DFT results

triclinic Cd₄SSe₂Te₃Zn₂ (P1, #1), under biaxial strain of +2% in the (100) plane by PBEsol (remark: without LO-TO splitting) -> highest optical phonon frequency at Γ 269 cm^-1
orthorhombic NaSSeY (Cmmm, #65) by DD-r²SCANH -> calculated electronic band gap 3.16 eV
tetragonal AgFLi₂O₄S (P-42m, #111) by HSE03+SOC -> hole conductivity effective mass (directional harmonic mean) 1.331 mₑ, highest zone-center phonon frequency of the computed cell 1129 cm^-1
tetragonal zirconium lead oxide ZrPbO₄ (I-4m2, #119) by HSE06 -> calculated electronic band gap 2.80 eV
tetragonal barium copper oxide BaCu₂O₂ (I4₁/amd, #141), P = 3 GPa by r2SCAN (remark: without LO-TO splitting) -> highest optical phonon frequency at Γ 622 cm^-1
Sr2AlGa3S4Se4 (Pm) by PBEsol -> longitudinal sound speed in the polycrystalline material 4.010 km s⁻¹, polycrystalline shear wave velocity 2.328 km s⁻¹, elastic Debye temperature θD 264.6 K
Mg2Pb3S3Se2 (R-3m), +2% biaxial strain in the (10-10) plane by HSE06 -> length of lattice vector a 4.022 Å, unit-cell parameter c 51.66 Å, theoretical density 6.249 g/cm^3, nearest-neighbor distance averaged over all atoms 2.799 Å, distance from sulfur to the closest atom in its first coordination shell 2.664 Å, maximum distance from S to its first-shell neighbors 3.008 Å
Hf2N2Se (P63/mmc), +1.5% biaxial strain in the (0001) plane by LDA -> calculated minimum direct energy gap 1.629 eV
rhombohedral F₃LiNa₂O₃W (R3, #146) by r²SCAN+D3(BJ) -> static dielectric constant ε0 6.9
rhombohedral C₂SiTi (R3m, #160), under biaxial strain of -1% in the (0001) plane by r2SCAN -> calculated minimum direct energy gap 1.415 eV
tetragonal LaNbO₄ (lanthanum niobate) (I4₁/amd, #141) by HSE06 -> length of lattice vector a 7.582 Å, unit-cell parameter c 6.857 Å, theoretical density 4.984 g/cm^3, nearest-neighbor distance averaged over all atoms 1.940 Å, mean separation ⟨d⟩ between niobium and its 4 closest neighbors 1.837 Å; vs measured: LaNbO4 (monoclinic, C2/c): density = 5.906 g/cm³ (powder, X-ray density, XRD unit cell)
NaAcSbH (P-6m2) by HSE06 (remark: without LO-TO splitting) -> highest optical phonon frequency at Γ 857 cm^-1